[r2SCAN+rVV10] TaMoN2 (P3m1, trigonal), C_{N} (site 2 of 4), 1 in 16 (remark: doubtful: it includes the strain energy of another functional's geometry): ΔE_sub = 0.48 eV
[r2SCAN+D3(BJ)-ATM] Hf2ZrTiO8 (P-42m), Ta substituting for Zr, 1 in 4: ΔE_sub = 3.09 eV
[PET-OMAD-S (machine-learned potential)] In5AlN6 (P3m1, trigonal), Pb_{In} (site 1 of 5), 1 in 15: ΔE_sub = 1.77 eV
[DFT-PBEsol] NbWC (P3m1), Fe substituting for W, 1 in 9: ΔE_sub = 0.98 eV
[DFT (LDA)] In3Al2NAs4 (Cm, monoclinic), Pb_{Al} (site 2 of 2), 1 in 6 (remark: doubtful: it includes the strain energy of another functional's geometry): ΔE_sub = 1.83 eV
[MACE-MPA-0 (machine-learned potential)] Ag2CdTiO4 (P-3m1, trigonal), Zr_{Ti}, 1 in 4: ΔE_sub = -0.74 eV
[DFT (LDA)] beta-silicon nitride, C_{N} (site 2 of 2), 1 in 16 (remark: doubtful: it includes the strain energy of another functional's geometry): ΔE_sub = 4.62 eV
[DFT-r2SCAN] Cd3Hg3Se2Te4 (P1, triclinic), Cl_{Se} (site 1 of 2), 1 in 4: ΔE_sub = 0.17 eV
[PBE+D3] ordered Al0.5Ga0.5Cl3, Pb_{Ga} in a sheet, 1 in 4 (remark: doubtful: it includes the strain energy of another functional's geometry): ΔE_sub = 1.55 eV
[PBE+D3(BJ)] GaAlO3 (Cm, monoclinic), Cl_{O} (next to 1 Al and 2 Ga), 1 in 18 (remark: doubtful: it includes the strain energy of another functional's geometry): ΔE_sub = 5.26 eV
[PBE+D3(BJ)] CsKAgGaF6 (F-43m, cubic), Ba_{Cs}, 1 in 4 (remark: doubtful: it includes the strain energy of another functional's geometry): ΔE_sub = -1.46 eV
[PET-MAD-S 1.6 (machine-learned potential)] RuNiSi2 (P4/mmm, tetragonal), Ir_{Ru}, 1 in 8: ΔE_sub = 0.70 eV
[DFT-PBEsol] TaNbO5 (P1, triclinic), Ti_{Ta} (site 3 of 3), 1 in 6: ΔE_sub = 1.69 eV
[PET-MAD-S 1.6 (machine-learned potential)] ordered Sc0.75In0.25N (C2/m, monoclinic), Al_{In}, 1 in 4: ΔE_sub = -2.40 eV
[PET-MAD-S 1.6 (machine-learned potential)] ZnAl2 (Immm), Ga substituting for Al, 1 in 18: ΔE_sub = 0.09 eV
[MACE-MPA-0 (machine-learned potential)] ordered Zr0.5Hf0.5Si (P21/m, monoclinic), Ge_{Si} (next to 3 Hf, 2 Si and 4 Zr), 1 in 16: ΔE_sub = 0.37 eV